DFT results

At the GGA-PBEsol level, VTiCN (space group R3m) shows an electron-phonon resistivity at 300 K of 30.3 μΩ-cm.
At the r²SCAN level, Mo3W5 (space group C2) (on the lattice of Nb3W5) shows an electron-phonon resistivity at 300 K of 6.9 μΩ-cm.
According to GGA-PBEsol, PdIn2 (space group I4/mcm) has an electron-phonon resistivity at 300 K of 12.3 μΩ-cm.
According to GGA-PBEsol, Y4Sn2N (space group I4/mmm) has an electron-phonon resistivity at 300 K of 109.4 μΩ-cm.
According to GGA-PBEsol, Ti2GeSi3 (space group Pmm2) has an electron-phonon resistivity at 300 K of 19.9 μΩ-cm.
At the r²SCAN level, VWCN (space group Pmn21) (on the lattice of NbWCN) (remark: doubtful) shows an electron-phonon resistivity at 300 K of 33.6 μΩ-cm.
At the GGA-PBEsol level, Mg2Pt3Zn3 (space group Amm2) shows an electron-phonon resistivity at 300 K of 6.6 μΩ-cm.
At the GGA-PBEsol level, Ta2WSi2 (space group P4/mbm) shows an electron-phonon resistivity at 300 K of 41.7 μΩ-cm.
At the r²SCAN level, ZrTiWSi6 (space group P2) shows an electron-phonon resistivity at 300 K of 18.8 μΩ-cm.
At the r²SCAN level, YCu4Ga2 (space group I4/mmm) (in the YCu4Al2 lattice) shows an electron-phonon resistivity at 300 K of 18.7 μΩ-cm.
According to r²SCAN, Sc2Au3In2 (space group R-3m) (on the lattice of Sc2Rh3In2) has an electron-phonon resistivity at 300 K of 46.4 μΩ-cm.
According to GGA-PBEsol, CaScNi2Al4 (space group Amm2) has an electron-phonon resistivity at 300 K of 23.0 μΩ-cm.
At the GGA-PBEsol level, Ti2RhPtGa2 (space group P-6m2) shows an electron-phonon resistivity at 300 K of 27.3 μΩ-cm.
In experiments on Mo3Al (Pm-3n), the resistivity is 45.9 μΩ cm (293 K). According to r²SCAN, A15 Mo3Al has an electron-phonon resistivity at 300 K of 21.6 μΩ-cm.
According to r²SCAN, Ta2TiMoP4 (space group Pmm2) (remark: doubtful) has an electron-phonon resistivity at 300 K of 39.3 μΩ-cm.
At the GGA-PBEsol level, Sc3N (space group P6_3/mcm) shows an electron-phonon resistivity at 300 K of 45.4 μΩ-cm.
At the GGA-PBEsol level, In3P2As (space group P-3m1) (under uniaxial strain of -0.5% in the [0001] direction) shows an electron-phonon resistivity at 300 K of 28.6 μΩ-cm.
At the r²SCAN level, Si4C3Ge (space group P-43m) (under biaxial strain of -3% in the (001) plane) (remark: doubtful) shows an electron-phonon resistivity at 300 K of 36.5 μΩ-cm.
At the GGA-PBEsol level, Mo2RhC (space group P63/mmc) shows an electron-phonon resistivity at 300 K of 22.8 μΩ-cm.
At the GGA-PBEsol level, TaZrWSi6 (space group Fmm2) shows an electron-phonon resistivity at 300 K of 22.2 μΩ-cm.
At the r²SCAN level, TiHfSi2 (space group Pmc2_1) shows an electron-phonon resistivity at 300 K of 21.7 μΩ-cm.
According to GGA-PBEsol, Nb2W2CN3 (space group Pmm2) (on the lattice of V2W2CN3) has an electron-phonon resistivity at 300 K of 29.6 μΩ-cm.
At the GGA-PBEsol level, HfRu2Sb (space group P4/mmm) shows an electron-phonon resistivity at 300 K of 43.8 μΩ-cm.
At the r²SCAN level, Ir2PdGa3 (space group P4/mmm) shows an electron-phonon resistivity at 300 K of 15.7 μΩ-cm.
At the r²SCAN level, MoNbW2C2 (space group Pm) shows an electron-phonon resistivity at 300 K of 14.1 μΩ-cm.
At the r²SCAN level, Zn6In2N (space group Fm-3m) shows an electron-phonon resistivity at 300 K of 21.9 μΩ-cm.
At the r²SCAN level, Sc2AlN (space group P63/mmc) shows an electron-phonon resistivity at 300 K of 34.8 μΩ-cm.
According to GGA-PBEsol, LaCu4Pd (space group F-43m) has an electron-phonon resistivity at 300 K of 26.8 μΩ-cm.
According to GGA-PBEsol, BaMgGa (space group P4/nmm) (in the BaMgSi lattice) has an electron-phonon resistivity at 300 K of 63.9 μΩ-cm.
According to GGA-PBEsol, W3Nb (space group Pmm2) has an electron-phonon resistivity at 300 K of 40.9 μΩ-cm.
At the GGA-PBEsol level, WMoC (space group P-3m1) shows an electron-phonon resistivity at 300 K of 16.1 μΩ-cm.
According to GGA-PBEsol, Sc3MgO (space group Pm-3m) (in the Sc3ZnO lattice) has an electron-phonon resistivity at 300 K of 20.2 μΩ-cm.